First-principles data

Task: estimate the DFT (PBEsol) result for tetragonal BaAgZnAs2 (I-4m2) (constrained to the BaCuZnAs2 lattice).
Answer: bulk resistivity at room temperature 50.1 micro-ohm cm

Task: estimate the DFT (PBEsol) result for SiAs (I4mm) (on the lattice of GeAs).
Answer: bulk resistivity at room temperature 9.3 micro-ohm cm

Task: estimate the DFT (PBEsol) result for Y3RuAl3Si2 (P-62m).
Answer: bulk resistivity at room temperature 46.4 micro-ohm cm

Q: What does DFT (r2SCAN) give for monoclinic TiTaNb2W4 (C2/m)?
A: The bulk resistivity at room temperature is 17.3 micro-ohm cm.